Simulation summary

Ti2LaKO6 (space group C2/m, monoclinic) by r2SCAN meta-GGA => lowest zone-centre optic mode frequency (negative when imaginary) 36.44 cm-1, relative permittivity εr (electronic contribution, averaged over directions) 3.490, long-wavelength index of refraction (isotropic average) 1.868
cubic barium fluoride, -1.6% isotropic strain within the (110) plane by PET-OMat-S (machine-learned potential) => lowest zone-centre optic mode frequency (negative when imaginary) 171.1 cm-1, mean phonon thermal conductivity κph at a temperature of 300 K 6.168 W m⁻¹ K⁻¹, direction-averaged lattice contribution to the thermal conductivity at 300 K with every element isotopically pure 6.182 W m⁻¹ K⁻¹ [measured: unstrained BaF2 (Fm-3m): thermal conductivity = 11.7 W/(m K)]
BaSbO3 (space group R-3, rhombohedral), biaxially strained by -2.25% in the (11-20) plane, cell otherwise fixed by HISS+SOC => lowest zone-centre optic mode frequency (negative when imaginary) 49.98 cm-1
CuAgScSi (space group F-43m, cubic) by DFT (PBEsol) => lowest zone-centre optic mode frequency (negative when imaginary) 111.7 cm-1
Ag2CdSnS4 (space group Pm), +4.5% uniaxial strain along [100] by r2SCAN meta-GGA (remark: doubtful) => lowest zone-centre optic mode frequency (negative when imaginary) 27.00 cm-1
Nb7Ta (space group P4/mmm, tetragonal) by HSE06 hybrid DFT => lowest zone-centre optic mode frequency (negative when imaginary) 97.92 cm-1
GaPtZrLi (space group F-43m, cubic), biaxially strained by +4.5% in the (001) plane, cell otherwise fixed by DFT (PBEsol) => lowest zone-centre optic mode frequency (negative when imaginary) 124.9 cm-1, relative permittivity εr (electronic contribution, averaged over directions) 19.40, long-wavelength index of refraction (isotropic average) 4.405
Ta2MoNi (space group P4/mmm) by HSE06 hybrid DFT (remark: doubtful: differences from other cells or methods may come from unequal k-meshes, smearings or other settings) => lowest zone-centre optic mode frequency (negative when imaginary) 93.07 cm-1
CdAl5 (space group P-1) by DFT (PBEsol) => lowest zone-centre optic mode frequency (negative when imaginary) 64.89 cm-1
ZrMgBaSe4 (space group P4/nbm, tetragonal), +0.8% isotropic strain within the (001) plane by PET-OMat-S (machine-learned potential) => lowest zone-centre optic mode frequency (negative when imaginary) 35.37 cm-1
GaSc3N4 (space group Pmmn, orthorhombic) by DFT (PBEsol) => lowest zone-centre optic mode frequency (negative when imaginary) -38.99 cm-1
Al2Se5 (space group I4/m, tetragonal), uniaxial strain ε = -2% along [100] by DFT (PBEsol) => lowest zone-centre optic mode frequency (negative when imaginary) 97.87 cm-1, relative permittivity εr (electronic contribution, averaged over directions) 10.60, long-wavelength index of refraction (isotropic average) 3.255
AlPtS2 (space group R-3m) by DFT (PBEsol) => lowest zone-centre optic mode frequency (negative when imaginary) 112.9 cm-1
CdGeTeO6 (space group P312, trigonal) by r2SCAN meta-GGA => lowest zone-centre optic mode frequency (negative when imaginary) 130.2 cm-1
hexagonal diamond tin (space group P6_3/mmc, hexagonal), biaxially strained by -1.5% in the (0001) plane, cell otherwise fixed by vdW-DF2 => lowest zone-centre optic mode frequency (negative when imaginary) 25.85 cm-1
ilmenite-type zinc metatitanate (space group R-3, rhombohedral) by SG4 => lowest zone-centre optic mode frequency (negative when imaginary) 138.1 cm-1, relative permittivity εr (electronic contribution, averaged over directions) 5.878, long-wavelength index of refraction (isotropic average) 2.425, refractive index difference ne − no -0.239
TaHfSi2C4 (space group P3m1, trigonal) by DFT (PBEsol) => lowest zone-centre optic mode frequency (negative when imaginary) 51.02 cm-1
hexagonal palladium monotelluride, -0.5% isotropic strain within the (0001) plane by N12 => lowest zone-centre optic mode frequency (negative when imaginary) 82.54 cm-1
InGa5P3As3 (space group P3m1) by r2SCAN meta-GGA => lowest zone-centre optic mode frequency (negative when imaginary) 38.52 cm-1
Ca2N2S (space group C2/c, monoclinic), uniaxial strain ε = +1.6% along [010] by r2SCAN meta-GGA => lowest zone-centre optic mode frequency (negative when imaginary) 92.89 cm-1
Ag2Sc2S3Se (space group C2) by r2SCAN meta-GGA => lowest zone-centre optic mode frequency (negative when imaginary) 25.18 cm-1
PdCo3Ni2 (space group P-6m2, hexagonal), -0.5% isotropic strain within the (11-20) plane by r2SCAN meta-GGA => lowest zone-centre optic mode frequency (negative when imaginary) 65.05 cm-1
MgBaAsBr (space group P4/nmm, tetragonal), -1% isotropic strain within the (110) plane by DFT (PBEsol) => lowest zone-centre optic mode frequency (negative when imaginary) 48.36 cm-1
Mg3Sc4Cu (space group P4/mmm) by DFT (PBEsol) => lowest zone-centre optic mode frequency (negative when imaginary) 70.08 cm-1
Ga2GeSb2Te7 (space group P-3m1, trigonal), keeping the Sc2GeSb2Te7 lattice by rVV10 => lowest zone-centre optic mode frequency (negative when imaginary) -68.66 cm-1
AgRbH3 (space group I4/mmm, tetragonal), keeping the KAgH3 lattice by PET-OMat-S (machine-learned potential) => lowest zone-centre optic mode frequency (negative when imaginary) 77.62 cm-1
SiSSe (space group Ima2, orthorhombic), at 8 GPa by r2SCAN+D3(BJ) => lowest zone-centre optic mode frequency (negative when imaginary) 124.1 cm-1
Rb4H4TeS3 (space group P1, triclinic), keeping the K4H4TeS3 lattice by r2SCAN meta-GGA => lowest zone-centre optic mode frequency (negative when imaginary) 33.46 cm-1, relative permittivity εr (electronic contribution, averaged over directions) 3.578, long-wavelength index of refraction (isotropic average) 1.891
La2PdZnAs2O2 (space group P-4m2), +1.6% uniaxial strain along [100], other dimensions held by DFT (PBEsol) => lowest zone-centre optic mode frequency (negative when imaginary) 53.75 cm-1
GaScCO (space group P6_3mc, hexagonal) by MACE-MPA-0 (machine-learned potential) => lowest zone-centre optic mode frequency (negative when imaginary) 82.81 cm-1
Al2GaInN4 (space group I-4, tetragonal) by r2SCAN meta-GGA => lowest zone-centre optic mode frequency (negative when imaginary) 181.8 cm-1
Li2ScGaS4 (space group I-4) by AM05 => lowest zone-centre optic mode frequency (negative when imaginary) 105.0 cm-1